Relaxed structures from a DFT study of the reaction SiH3CH3* → CH3* + SiH3* on Ni-terminated δ-Ni2Si(100) (axes b < a < c) precovered with 2.9 PF3 per nm²

They can include metastable forms and reference structures, such as a clean host or a free molecule. Learned potentials proposed many of the starting structures, and made any amorphous part.

A slab (F9Ni48P3Si24), relaxed in rev-vdW-DF2 with the first 32 atoms held:
84
Lattice="10.2355 0 0 -0.551 10.2207 0 0 0 22.5" pbc="T T F"
Ni 0.311 1.679 6
Ni 7.85 4.234 6
Ni 5.154 6.789 6
Ni 2.457 9.344 6
Ni 4.737 0.949 6.646
Ni 2.041 3.504 6.646
Ni 9.58 6.059 6.646
Ni 6.883 8.614 6.646
Si 9.008 0.055 6.872
Si 6.311 2.61 6.872
Si 3.615 5.165 6.872
Si 0.918 7.72 6.872
Si 2.542 1.332 7.232
Si -0.155 3.887 7.232
Si 7.384 6.443 7.232
Si 4.687 8.998 7.232
Ni 8.507 2.226 7.459
Ni 5.81 4.782 7.459
Ni 3.114 7.337 7.459
Ni 0.417 9.892 7.459
Ni 6.777 0.401 8.104
Ni 4.081 2.956 8.104
Ni 1.384 5.511 8.104
Ni 8.923 8.067 8.104
Ni 0.762 2.154 8.508
Ni 8.3 4.709 8.508
Ni 5.604 7.264 8.508
Ni 2.907 9.819 8.508
Ni 9.268 0.329 9.154
Ni 6.571 2.884 9.154
Ni 3.874 5.439 9.154
Ni 1.178 7.994 9.154
Si 4.994 1.225 9.311
Si 2.298 3.778 9.334
Si 9.84 6.33 9.33
Si 7.147 8.887 9.331
Si 6.06 5.045 9.723
Si 8.725 2.461 9.799
Si 3.347 7.574 9.788
Si 0.644 10.133 9.792
Ni 2.789 1.598 9.913
Ni 0.072 4.129 9.925
Ni 7.621 6.69 9.928
Ni 4.92 9.238 9.914
Ni 1.8 5.952 10.526
Ni 7.182 0.813 10.568
Ni 4.574 3.505 10.606
Ni 9.332 8.488 10.569
Ni 0.35 1.717 11.037
Ni 2.489 9.386 11.047
Ni 7.788 4.259 11.068
Ni 5.191 6.725 11.073
Ni 4.712 0.931 11.525
Ni 2.018 3.477 11.561
Ni 9.539 6.009 11.55
Ni 6.848 8.575 11.553
Si 6.246 2.552 12.14
Si 2.518 1.306 12.237
Ni 8.486 2.188 12.221
Si 3.556 5.096 12.196
Si 7.366 6.421 12.249
Ni 3.086 7.312 12.217
Si 0.851 7.642 12.158
Si 4.669 8.975 12.227
Ni 0.383 9.867 12.226
Si 8.371 10.187 12.229
Si -0.181 3.86 12.257
Ni 5.806 4.765 12.629
Ni 4.023 2.89 12.899
Ni 1.35 5.468 12.867
Ni 6.719 0.384 12.954
Ni 8.912 8.025 12.964
P 5.888 4.862 14.696
P 6.443 0.411 15.008
P 9.193 8.049 15.023
F 7.254 4.566 15.422
F 5.501 6.205 15.421
F 5.002 0.764 15.555
F 4.981 3.89 15.563
F 0.332 7.506 15.589
F 9.184 9.437 15.78
F 7.267 1.409 15.91
F 6.125 9.318 15.851
F 8.243 7.259 16.003
